La2O (P4/mmm), (110) surface by r2SCAN+rVV10 → surface energy 0.87 J/m2
Hf₃AlC₂ MAX phase(0001) surface (P6₃/mmc) by r2SCAN → adsorption energy of H by r2SCAN -1.57 eV
As1 Br4 K1 (C2/c) by r2SCAN+rVV10 → bulk modulus 16 GPa
Cd24 Co1 O32 Zn7 (Cm) by r2SCAN → bulk modulus 117 GPa